MgZn3O2S2 (Pmm2) was studied in r2SCAN meta-GGA (remark: doubtful: the cell and its end members may not have kept one structure), where its energy of mixing from Mg2OS and Zn2OS in the Pmmn structure equals -38.77 meV/atom. Mg3ZnO2S2 (Pmm2) was studied in HSE06 hybrid DFT (remark: doubtful: the cell and its end members may not have kept one structure), where its energy of mixing from Mg2OS and Zn2OS in the Pmmn structure equals -32.55 meV/atom.